First-principles data

ordered In0.75Ga0.125Al0.125N (space group Pm); PBE; d_min(Al–first shell) 1.886 Å; d_max from Al to its first coordination shell 2.050 Å
PbGeMo2Te6 (space group R3), +1% biaxial strain in the (0001) plane; rev-vdW-DF2; volume per atom 30.0 Å³/atom
MgPb2S2Se (space group Imm2), +1% biaxial strain in the (100) plane; optB86b-vdW (remark: doubtful); orientationally averaged effective hole mass (harmonic average) 0.350 m0
GeBiSbTe4 (space group I-4m2); PBE+SOC (remark: doubtful: it includes the strain energy of another functional's geometry); E_form -0.02 eV/atom